Formula, Symmetry, Case, Method, Remark, CBM depth below vacuum [eV]
(11-20) InAl4P3As2 surface, #160, thickness t = 8.0 Å, r²SCAN+rVV10, -, 4.18
W2MoS3Se3, #8, "isolated sheet, thickness of 2 layers", HSE06@PBE, doubtful, 3.26
Bi2O2Te, I4/mmm, "(101) surface, 7.6 Å film", PBEsol, -, 3.23
PbSnO2, #99, "isolated sheet, thickness of 3 layers", rev-vdW-DF2, doubtful, 5.56
(110) chalcopyrite CuBS2 surface, -, thickness t = 7.0 Å, PBEsol, -, 3.99
ZnSnO3, C2/m, "(100) surface, 19.0 Å film", HSE06@PBE, -, 5.35
(001) gamma-TaNO surface, -, thickness t = 12.8 Å, PBEsol, -, 4.47
In4TeSe2S, #6, "isolated sheet, thickness of 2 layers", LDA, doubtful, 5.01
ordered InSe0.5S0.5, -, "neutral point defect V_S in a sheet, 36-site supercell", PBEsol, doubtful, 4.82
(10-10) Sn3SeTe2 surface, #164, thickness t = 15.1 Å, HSE06, -, 4.06
(100) ordered In0.5Ga0.5S surface, #31, thickness t = 7.5 Å, HSE06@PBE, -, 4.27
(11-20) B2NP surface, #160, thickness t = 8.7 Å, optB88-vdW, -, 4.74
(001) B1 LuN surface, -, thickness t = 11.7 Å, TPSS, -, 3.04
HgS, P63mc, "(10-10) surface, 3.6 Å film", PBE, -, 4.20
(100) ordered Cd0.5Hg0.5Te surface, #31, thickness t = 9.2 Å, PBEsol, -, 4.04
GaS, -, isolated sheet, PBE, doubtful, 3.93
sinoite (Si2N2O), -, "(010) face, thickness t = 11.1 Å", PBEsol, -, 3.53
(010) GeSi2N4 surface, #11, thickness t = 7.5 Å, LDA, -, 5.17
As4Se3S3, -, sheet, r2SCAN, doubtful, 3.77
(001) tetragonal GeO2 surface, -, thickness t = 7.2 Å, r2SCAN, -, 6.13
YSc2AlN4, R3m, "(11-20) surface, 8.0 Å film", LDA, -, 2.39
ordered HfS1.5Se0.5, #8, "isolated sheet, thickness 1 layer", rVV10, -, 5.21
MgSnO2, P21/m, "(010) surface, 3.5 Å film", PBEsol, -, 3.00
(010) BaAg2SnSe4 surface, #23, thickness t = 3.9 Å, r²SCAN+rVV10, -, 3.86